First-principles data

compound; symmetry; theory; remark; result
LiPS3; C2/m, #12; hybrid DFT (HSE06); -; theoretical electronic band gap 2.87 eV
LuV2B6; P6/mmm, #191; DFT (r2SCAN); -; average volume per atom 8.7 Å3/atom
Lu2Ni2In; P4/mbm, #127; DFT (r2SCAN); -; net spin moment 0.00 Bohr magnetons per atom
RbNaIn2Te4; I422, #97; hybrid DFT (HSE06); -; theoretical electronic band gap 1.63 eV
Cd3Mn2S5; I-4m2, #119; hybrid DFT (HSE06); -; theoretical direct gap Eg^dir 2.58 eV
NbAl4; I4/mmm, #139; DFT (r2SCAN); -; enthalpy of formation -0.34 eV atom⁻¹
PbFCl-type barium fluorobromide; -; DFT (r2SCAN); -; enthalpy of formation -3.44 eV atom⁻¹
Cu3Au2O6; C2; a study of an altermagnet's splitting in HSE06 (with r2SCAN's k-mesh correction); from a coarse k-mesh; mean AM spin splitting at the HSE06 level 0.065 eV
chlorogermane; Cmc21, #36; hybrid DFT (HSE06); -; theoretical direct gap Eg^dir 6.04 eV
InVF3; R-3, #148; r2SCAN+U; -; theoretical electronic band gap 1.19 eV
ErIrPtSi2; P4/nmm, #129; DFT-PBE; -; "calculated density 11.91 g/cm^3; N(EF) 0.52 per eV per atom"
potassium hexafluorobromate; Fm-3m, #225; PBE0; -; "theoretical direct gap Eg^dir 6.23 eV; calculated density 2.07 g/cm^3; ΔE vs. competing phases -22 meV atom⁻¹"